First-principles data

Na3Pm2BiSe6 in C2/m
functional: r2SCAN+rVV10 shifted to the HSE06 gap
remark: 4f levels left out
onset of direct absorption at 1 per μm: 3.35 eV
calculated onset above band gap: 0.33 eV
onset of direct absorption at 10 per μm: 3.50 eV
direct absorption at 589 nm: 0.00 per μm
efficiency of an ideal solar cell 0.5 μm thick by direct absorption: 1.8 %

YRhGe in Pnma
functional: r2SCAN
mean Bader basin volume (Y): 15.0 Å³
mean Bader basin volume (Rh): 21.7 Å³
mean Bader basin volume (Ge): 19.5 Å³

NbS4 in C2/c
functional: r2SCAN+rVV10
shear modulus: 11.1 GPa
Young's modulus: 28.7 GPa
Poisson ratio: 0.29
density: 3.27 g/cm³
hydrostatic bulk modulus: 17.6 GPa
universal anisotropy index: 6.8
measured: NbS4 (amorphous): density = 3.38 g/cm³ (mechanochemically prepared powder, gas pycnometry)

C22H28Cd3N2O14P2 in P-1
functional: r2SCAN+rVV10
mean electron effective mass: 15.00 m_e

FrCoTiOF5 in Imma
functional: r2SCAN+U shifted to the HSE06 gap
onset of direct absorption at 1 per μm: 3.79 eV
calculated onset above band gap: 0.17 eV
onset of direct absorption at 10 per μm: 4.58 eV
direct absorption at 589 nm: 0.00 per μm
efficiency of an ideal solar cell 0.5 μm thick by direct absorption: 0.4 %

Mg2Zr2Zn in I4/mmm
functional: r2SCAN
resistivity times mean free path along worst axis: 80.4 ×10⁻¹⁶ Ω m²

Sc2IrCuIn4 in Amm2
functional: r2SCAN
permittivity at 633 nm (ε1): -0.79
permittivity at 633 nm (ε2): 18

RbLiPaBr6 in P-31c
functional: r2SCAN+rVV10
magnetisation: 0.036 T